Computed values

At the r2SCAN level, diffusion of the F interstitial or interstitialcy along the Σ7 (21-30) twin boundary in WC-type TaN (remark: not checked against measurements) shows a migration barrier (along [0001]) of 1.94 eV, a migration barrier (along [4-510]) of 3.94 eV, a migration barrier in the easiest direction minus the bulk's of -1.91 eV and a migration barrier in the easiest direction minus the bulk's, plus the segregation energy of -6.04 eV.
According to PBEsol on HSE06 geometries, a technetium-for-gallium substitution in InGaZnO4 (P2/m) (Ga and Zn ordered in rows, charge +1, spin 3/2, about Cs symmetry, nucleus: In with 6 O at 2.15 to 2.32 Å, 3.72 Å from the atom with the most spin) (remark: the isotropic part lacks core polarization) has an isotropic ¹¹⁵In hyperfine coupling a of 23.8 MHz and an axial ¹¹⁵In hyperfine coupling b (A∥ = a + 2b) of 1.47 MHz.
According to PBEsol ΔSCF on r2SCAN+rVV10 geometries, a C atom (bonded to H and 2 C; one of 4 alike) of intact adsorbed benzotriazole on TiO2(001) (anatase, hydroxylated, terminal OH at 4.7 nm⁻²) (adsorbed at an areal density of 0.78/nm²) (remark: not checked against measurements; the real surface's full reconstruction is left out) has a core-level C 1s binding-energy shift (relative to C bonded to H and 2 C in gaseous benzotriazole, a mean over 4 such atoms) of -0.14 eV.
At the r2SCAN-D4/SMD//B3LYP-D4 level, the process H2O + SiF3(OAl(OH)2(H2O)) → SiF3(OH) + Al(OH)3(H2O) in the aqueous phase (solutes in molecular (undissociated) form, 1 M in pure water, implicit solvation only) (remark: checked against only a few measurements) shows a Gibbs energy of reaction at 25 °C of 27.3 kJ/mol.